Computed values

Crystal, Space group, Case, Theory, Remark, Result
single Mg adatom at a close-packed step on vicinal Rh(100), -, -, transition-state theory on PBEsol, the same calculation in r2SCAN+rVV10 missed its lab check on barriers, "hopping rate per path along the step edge, at its foot, at 25 °C 6.5e+06 s⁻¹; hopping rate per path along the step edge, at its foot, at 100 °C 9.8e+07 s⁻¹; hopping rate per path along the step edge, at its foot, at 250 °C 2.1e+09 s⁻¹; hopping rate per path along the step edge, at its foot, at 400 °C 1.2e+10 s⁻¹"
α-cristobalite SiO2(101) with 4.9 NH2 per nm², -, "band of the N-C stretch of CH3 bonded to N (mixed with the N-C stretch of CH2 bonded to C and N; C-C stretch of CH3 bonded to C; the higher in wavenumber of 2 such; one mode per cell) at the reacting site after the step N-H* + Hf(NEtMe)4 → N-Hf(NEtMe)3* + HNEtMe, 1.6 nm² cell", DFT (PBEsol), such values missed their lab check in r2SCAN+rVV10; one of several forms of this termination; the product may have lower forms, harmonic vibrational wavenumber ν̃ 1133 cm^-1
Nb2N, P-31m, K on Nb's site, optB86b-vdW on r2SCAN geometries, not checked against measurements, solution energy of K relative to bulk K and bulk Nb 5.10 eV
Ga₂O₃ in the amorphous state, -, "O atom (bonded to 3 Ga; 3.25 Å from the defect) at an O vacancy (charge +2; the missing O was bonded to 3 Ga; nearest metals Ga at 1.6 Å, Ga at 2.5 Å, Ga at 2.7 Å, Ga at 3.2 Å and Ga at 3.3 Å)", r2SCAN meta-GGA, "not checked against measurements; a learned potential made the glass; without the cell's charged background, about 0.2 eV higher per unit of positive charge; with the core hole its sign may differ", initial-state O 1s core-level shift (CLS) from the mean O binding energy in the defect-free film -0.12 eV; initial-state oxygen 1s core-electron binding energy minus that of the same atom without the defect -0.32 eV
Al₂SbAs, "P4̄m2, No. 115", "interstitial copper atom (Cuᵢ), atomically ordered alloy", DD-RSH-CAM, "a lower state may be missing; spin-orbit coupling matters here, and is left out; a less sure level; may be too deep; less sure for a partly filled d or f shell; this method missed its lab check", charge-state transition level (+/0) referenced to the VBM 1.34 eV; charge-state transition level (+/0) under the CBM 0.09 eV
amorphous HfO₂ with 6.7 OH/nm², -, "band of the O-H stretch of OH bonded to two Hf (2 modes per cell) at the reacting site after the step O-H* + O-HfCl3* → (O)2HfCl2* + HCl (earlier: HfCl4 binds at O-H and loses Cl as HCl), A_cell = 1.2 nm²", r2SCAN+rVV10, "such values missed their lab check in r2SCAN+rVV10; one small patch, and a learned potential made the glass; the product may have lower forms", harmonic vibrational frequency (intensity-weighted average) 3783 cm^-1; ν_anh (Morse estimate) 3597 cm^-1; harmonic wavenumber ν̃ of the deuterated analogue (D instead of H) 2753 cm^-1
aqueous cleavage of the Si-O bond of Si(OH)2F-OH by HO2⁻ (keeping its O-O bond), -, "plus 3 explicit H2O, etchant conc. 1 M, proceeding associatively", r2SCAN-D4/SMD//B3LYP-D4, this method missed its lab check; the change with temperature is unreliable, "log10 k (Eyring, per bond, k in s⁻¹, 80 °C, 1 M etchant) 4.8"
otherwise H-covered Si(110), -, "band of the bend of SiH bonded to Ge and two Si (4 modes per cell) at the reacting site after the step Si2H6(g) → Si2H5* + H* (at two bonded surface atoms (bare Si and bare Ge)), 1.3 nm² cell", r2SCAN+rVV10, the product may have lower forms, harmonic vibrational frequency (intensity-weighted average) 629 cm^-1; harmonic wavenumber ν̃ of the deuterated analogue (D instead of H) 472 cm^-1
ZnO (zinc oxide), -, "interstitial nitrogen atom (Nᵢ), charge state +1, 2 unpaired electrons, free-carrier scattering neglected, defect concentration 1 × 10²⁰ cm⁻³", r2SCAN + T-matrix and Boltzmann transport, "this method missed its lab check on dopants that give free carriers; the defect's scattering is probably a little low; leaves out scattering by the defect's spin or reorientation; the longest shear waves are probably too slow; rough, as an atom is too loosely held to be harmonic", defect contribution to the mean phonon scattering rate at 0.5 THz 0.024 ns⁻¹; defect contribution to the mean phonon scattering rate at 1 THz 0.32 ns⁻¹
a-In-Zn-O (cation ratio In:Zn = 2:1), -, "O atom (bonded to 4 In; 3.55 Å from the defect) at interstitial H (charge -1; as a hydroxyl; nearest metals Zn at 2.4 Å, In at 2.6 Å, In at 2.7 Å, Zn at 2.8 Å and In at 2.9 Å)", LAK on r2SCAN geometries, "such values missed their lab check; a learned potential made the glass; it may ionize in a larger cell; metals trap two of the electrons, and in HSE06 such forms are almost never as stable as charge +1; includes a lasting rearrangement of the glass; the sign means little, as η is near 1", NQCC C_Q for ¹⁷O -2.05 MHz
gas-phase dissociative ionization e⁻ + SePhCl → SeCl⁺ + Ph + 2 e⁻, -, -, B2GP-PLYP-D3(BJ)//ωB97X-D3(BJ), not checked against measurements, thermodynamic threshold (T = 0 K) 12.43 eV
WN, Pm-3m, "S migration by the interstitial mechanism, at rest S takes a site of N and pushes that atom out, under 1 bar each of H2S and H2, as if the solution stayed dilute and no compound formed", r2SCAN + harmonic transition-state theory, "not checked against measurements; the lowest interstitial has a host atom off its site, which may take a high barrier to reach; in the undisturbed crystal it would dissolve less, bind to vacancies more strongly and perhaps move faster; one saddle of the network is mostly a move of host atoms, with an assumed prefactor; a lower path may have been missed", log₁₀[Φ/(atoms m⁻¹ s⁻¹)] at 100 °C -86.0; log₁₀[Φ/(atoms m⁻¹ s⁻¹)] at 400 °C -38.9; log₁₀[Φ/(atoms m⁻¹ s⁻¹)] at 800 °C -17.0
clean Re(0001), -, "reaction TiCl4 → TiCl3* + Cl* (dissociative adsorption), lateral cell area of 1.05 nm²", r2SCAN+rVV10, other bonds change too; the saddle covers only a later part of the step, d(Ti–Cl) at the TS (bond cleaved) 3.73 Å; lower bound on the imaginary frequency of the transition state 102 cm^-1
substitutional F at the O site in amorphous In₂O₃, -, "in place of an O atom that had three In nearest neighbors at 2.07, 2.08 and 2.14 Å", HISS, a learned potential made the glass; not checked against measurements; one site in one model, "Fermi level, counted upwards from the conduction band minimum, at which the ion takes two electrons and parts into a neutral O vacancy and a distant ion (charge +1) 0.65 eV"
polar orthorhombic (Pca21) Hf₀.₅Zr₀.₅O₂ with Sr on 6.25% of the cation sites and compensating vacancies on 3.12% of the O sites, -, "in-plane lattice fixed to the polar phase's (001) plane at 0% biaxial strain, most stable orientation of this phase, one Hf₁₅Zr₁₅Sr₂O₆₂ special quasirandom structure", HSE06 on r2SCAN+rVV10 geometries, not checked against measurements, "offset of the highest occupied level from that of the polar Pca2_1 film, aligned at the anions 0.00 eV; CBM position referenced to the CBM of the polar Pca21 film, using anion alignment 0.00 eV"
HfZrO₄ (HZO), "Pc, No. 7", "strontium–hydrogen defect pair (Sr_Hf–Hᵢ), polar orthorhombic phase, alternating Hf/Zr (001) layers, charge state 0, S = 1/2, approximately C1 symmetry", HSE06 hybrid DFT, this charge is never the stable one, total spin population on the H atoms 0.00 electrons; total spin population on the Hf atoms -0.02 electrons; total spin population on the O atoms 1.00 electrons; total spin population on the Sr atoms 0.02 electrons; total spin population on the Zr atoms -0.01 electrons
Mg in place of one Si atom 2.8 Å below the Si/Ti-terminated C54-TiSi2(131) surface, -, axes a < b < c, rev-vdW-DF2, this method missed its lab check on pure metals, "substitution energy E_sub (Mg on the Si site, elemental solid reference states) 1.50 eV; ΔE_seg (this site minus the equivalent site at 4.6 Å depth) -0.02 eV"
reaction of In(CH₃)Cl₂ with HCl to form InCl₃ and CH₄ in the gas phase, -, -, PBE0-D3(BJ)//ωB97X-D3(BJ), the same calculation in ωB97M-V missed its lab check on activation energies, 298 K activation enthalpy for the singlet channel measured from the separated-reactant asymptote 43.1 kJ/mol
GeO₂ in the amorphous state, -, "reaction Ge-O + HCl → Ge-Cl + H-O of one molecule with one Ge-O bond, one bond selected for low E_TS, r = 1.75 Å, CN(attacked Ge) = 4 O, CN(leaving O) = 2 Ge, θ(Ge–O–Ge) = 128°", r2SCAN+rVV10, this method missed its lab check on reaction energies; a learned potential made the glass, reaction energy relative to the gas-phase molecule and the pristine glass (negative = exothermic) -0.41 eV
Al(C2H5)Cp adsorbed on Al/Ru-terminated RuAl(110), -, -, rev-vdW-DF2, "this method missed its lab check; an adsorbate's ring lies on the surface, and has nearly left its metal; some starts fell apart, so it may be short-lived", formation energy referenced to solid Al and gas-phase CH₄ and H₂ 4.34 eV
a-In–Ga–Zn–O with cation ratio In:Ga:Zn = 3:1:1, -, "O atom (bonded to 3 In and 1 Ga; 2.61 Å from the defect) at interstitial H (charge -1; as a hydroxyl; nearest metals Zn at 2.3 Å, In at 2.4 Å, In at 2.5 Å, In at 3.0 Å and In at 3.2 Å)", r2SCAN meta-GGA, "not checked against measurements; a learned potential made the glass; it may ionize in a larger cell; metals trap two of the electrons, and in HSE06 such forms are almost never as stable as charge +1; without the cell's charged background, about 0.2 eV higher per unit of positive charge; with the core hole its sign may differ", initial-state O 1s core-level shift (CLS) from the mean O binding energy in the defect-free film -0.38 eV; initial-state oxygen 1s core-electron binding energy minus that of the same atom without the defect -0.19 eV
H_i in a-Ga-Sn-Zn-O (Ga:Sn:Zn = 1:2:4), -, "E_F = E_CBM, μ = ½E(H₂)", HSE06 (relaxed in HSE06), a learned potential made the glass; not checked against measurements, standard deviation of the site-dependent formation energy for the charge state q = +1 0.21 eV; standard deviation of the site-dependent formation energy for the charge state q = -1 0.37 eV; standard deviation of E_form across sites for q = -1 (only the hydride included at q = -1) 0.31 eV
vacuum-separated Hf₀.₅Zr₀.₅O₂ (101) slab containing 6 cation planes and constructed from the tetragonal structure (space group P42/nmc), -, "indexed on a 3.6 × 3.6 × 5.2 Å cell, Hf and Zr in alternate planes, bare, 1 Ba for Hf and 1 O vacancy per 45 Å² cell, dopants in the second cation layer", r2SCAN+rVV10, this method missed its lab check; the doped film is only metastable; includes the doped film's leaving its phase with the dopants in the middle, "E_seg(Ba) from mid-film, negative when favorable -0.225 eV per Ba"
gaseous Cr(OAc)3, -, name: tris(acetato)chromium, binary-encounter-Bethe (BEB) theory on Hartree-Fock orbitals with an ωB97M-V threshold, not checked against measurements, total electron impact ionisation cross-section at 70 eV 21.5 Å²; total electron impact ionisation cross-section at 100 eV 22.2 Å²; total electron impact ionisation cross-section at 200 eV 19.2 Å²; total electron impact ionisation cross-section at 500 eV 12.1 Å²; total electron impact ionisation cross-section at 1000 eV 7.55 Å²
a-Ga-Zn-O (cation ratio Ga:Zn = 1:1), -, "O atom (neighbours Ga at 1.85 Å (which has 4 O), Ga at 1.91 Å (4 O), Zn at 2.11 Å (4 O); 1.55 Å from the defect) at an O vacancy (charge +2; the missing O was bonded to 2 Ga and 2 Zn; nearest metals Ga at 1.8 Å, Ga at 2.0 Å, Zn at 2.1 Å, Zn at 2.6 Å and Zn at 3.4 Å)", r2SCAN with a full core hole, such values missed their lab check; a learned potential made the glass, "E_onset(with defect) − E_onset(without defect) for the same atom's O K-edge absorption 0.25 eV; ΔE_centroid (O K-edge XAS, relative to the same atom without the defect) -0.34 eV"
4H-silicon carbide, -, "phosphorus–fluorine defect pair (P_Si–Fᵢ), 4H polytype, charge +1, spin 1/2, on the quasi-cubic site of Si, about C1 symmetry, nucleus: C with 1 P at 1.80 Å and 3 Si at 1.89 to 1.93 Å, 2.65 Å from the atom with the most spin", DD-PBE0 on HSE06 geometries, this charge is never the stable one, ¹³C isotropic hyperfine parameter a_iso 14.9 MHz; anisotropic ¹³C HFC A_aniso (A∥ = A_iso + 2A_aniso) 2.90 MHz; Voronoi atomic spin population ρ 0.025 electrons
TiCpCl3 adsorbed on Si/Ti-terminated Ti5Si3(0001), -, -, optB88-vdW//rev-vdW-DF2, the same calculation in rev-vdW-DF2 missed its lab check on binding energies; the program warned about an electronic state, "ΔG of adsorption at 200 °C and a pressure of 10 Pa, harmonic adsorbate model -1.15 eV; ΔG of adsorption at 300 °C and a pressure of 10 Pa, harmonic adsorbate model -0.86 eV; ΔG of adsorption at 400 °C and a pressure of 10 Pa, harmonic adsorbate model -0.58 eV"
oxidative addition IrH(PF₃)₃(g) + SiH₄(g) → IrH₂(SiH₃)(PF₃)₃(g), -, -, PBE0-D3(BJ)//ωB97X-D3(BJ), the same calculation in ωB97M-V missed its lab check on transition metals' reaction enthalpies, ΔH of reaction at 298 K -158.6 kJ/mol
monoclinic ZrO₂(1̄11) hydroxylated to 4.5 bridged OH groups/nm², -, "surface Zr atom (bonded to 6 O, and to N of the adsorbate; 1.1 Å below the adsorbate-free surface's top heavy atom) beside intact adsorbed Hf(NMe2)4, 0.75 nm⁻² coverage", r2SCAN ΔSCF on r2SCAN+rVV10 geometries, "its lab check passed, but had no case like this; a bond of the surface opens; less sure for a transition metal in a compound", Zr 3d5/2 chemical shift referenced to the substrate's own Zr 3d5/2 line 0.23 eV; initial-state term of ΔE_B(Zr 3d5/2) relative to the substrate line 0.32 eV; Zr 3d5/2 core-level shift from the substrate line (final-state part only) -0.09 eV
the reaction Al(CH3)2Cl* → Al(CH3)2* + Cl* on Al-terminated γ-TiAl(110) precovered with 7.3 Br per nm², -, 1.37 nm² cell, RPBE//rev-vdW-DF2, the layer has a lower arrangement that the search missed; the surface itself rearranges; may include a further rebuilding of the surface; it binds differently on the clean surface, "transition-state energy relative to that on the clean surface, both referenced to the gas phase 0.64 eV"
gas-phase ion-pair formation e⁻ + ZnMe(tBu) → Zn(tBu)⁺ + CH3⁻ + e⁻, -, -, CCSD(T)//ωB97X-D3(BJ), not checked against measurements, thermodynamic threshold (T = 0 K) 9.59 eV
NiSi₂ (nickel disilicide), "Fm3̄m, No. 225", diffusion of interstitial tantalum, RPBE on r2SCAN geometries, not checked against measurements; a lower path may be missing, migration energy for three-dimensional diffusion 4.68 eV; dissolution energy of Ta at the rate-limiting saddle point (reference: bulk tantalum) 5.06 eV